Simulation summary

4H-SiC:As (P63mc, [As] = 1.0×10²¹ cm⁻³, 2.08% of Si sites) (periodic array of neutral dopants, site beside 4 C (quasi-cubic), at the undoped r2SCAN lattice, site symmetry 3m, no spin-orbit coupling) was studied in TASK on r2SCAN geometries (remark: the same calculation in HSE06 missed its lab check; another form is close in energy, and other methods may prefer it), where its calculated change in the band gap on doping (between the host-like band edges) equals -0.041 eV.
Within TASK on r2SCAN geometries, P63mc ZnO containing 1.2×10²¹ cm⁻³ of H_O substitutional defects (2.78% of O sites) (periodic array of neutral dopants, at the undoped r2SCAN lattice, site symmetry 3m, no spin-orbit coupling) (remark: the same calculation in HSE06 missed its lab check; another form is close in energy, and other methods may prefer it) is found to have a calculated change in the band gap on doping (between the host-like band edges) of 0.150 eV.
P63mc ZnO containing 2.6×10²¹ cm⁻³ of F_O substitutional defects (6.25% of O sites) (periodic array of neutral dopants, at the undoped r2SCAN lattice, no spin-orbit coupling) was studied in TASK on r2SCAN geometries (remark: the same calculation in HSE06 missed its lab check), where its calculated change in the band gap on doping (between the host-like band edges) equals -0.259 eV.
In2O3 (Ia-3) with Tl on 6.25% of the In sites (1.9×10²¹ cm⁻³) (periodic array of neutral dopants, site beside 6 O, at the undoped r2SCAN lattice, site symmetry 2, no spin-orbit coupling) was studied in r2SCAN (remark: the same calculation in HSE06 missed its lab check; another form is close in energy, and other methods may prefer it; other states lie between the host-like edges), where its calculated change in the band gap on doping (between the host-like band edges) equals -0.145 eV.
Within HSE06 on r2SCAN geometries, Ga-doped Si3Ge (P-4m2, 6.25% of Ge sites substituted, 7.5×10²⁰ cm⁻³) (ordered alloy, periodic array of neutral dopants, at the undoped r2SCAN lattice, no spin-orbit coupling) (remark: this method missed its lab check) is found to have a calculated change in the band gap on doping (between the host-like band edges) of -0.078 eV.
Fd-3m Ge_(1−x)Ga_x with x = 0.781% (3.4×10²⁰ substitutional Ga atoms per cm³) (periodic array of neutral dopants, at the undoped r2SCAN lattice, no spin-orbit coupling, conduction band edge taken at L) was studied in r2SCAN (remark: the same calculation in HSE06 missed its lab check; the band edge that is followed isn't the host's outermost in this method), where its calculated change in the band gap on doping (between the host-like band edges) equals -0.021 eV.
Zn-doped GaAs (F-43m, 8.1×10²⁰ cm⁻³, 3.7% of Ga sites substituted) (periodic array of neutral dopants, at the undoped r2SCAN lattice, no spin-orbit coupling) was studied in r2SCAN (remark: the same calculation in HSE06 missed its lab check), where its calculated change in the band gap on doping (between the host-like band edges) equals -0.031 eV.
Within LAK on r2SCAN geometries, SnO2 (P42/mnm) at a substitutional Zr doping level of 5.7×10²⁰/cm³ (2.08% of Sn positions) (periodic array of neutral dopants, at the undoped r2SCAN lattice, no spin-orbit coupling) (remark: the same calculation in HSE06 missed its lab check) is found to have a calculated change in the band gap on doping (between the host-like band edges) of 0.089 eV.